Crystal & System & Functional & Remark & Result \\
\hline
bare (100) face of TiN & surface Ti atom (bonded to 5 N, and to F of the adsorbate; 0.1 Å below the adsorbate-free surface's top heavy atom; one of 4 alike) beside intact adsorbed SiF4, at a coverage of 0.86/nm² & PBEsol ΔSCF on r2SCAN+rVV10 geometries & its lab check passed, but had no case like this & Ti 2p3/2 relative binding energy (substrate line set to zero) 0.05 eV \\
tetragonal (P42/nmc) ZrO2 with La on 6.25% of the cation sites and W on 3.12% of the cation sites & stress-free, one quasi-random Zr29La2WO64 cell & PBEsol & the same calculation in r2SCAN+rVV10 missed its lab check & one third of the trace of the static dielectric tensor at fixed strain 45.7; smallest principal component of the clamped static dielectric tensor 23.1; second-largest principal static permittivity at constant strain 55.8; largest principal static ε$_{r}$ at constant strain 58.3 \\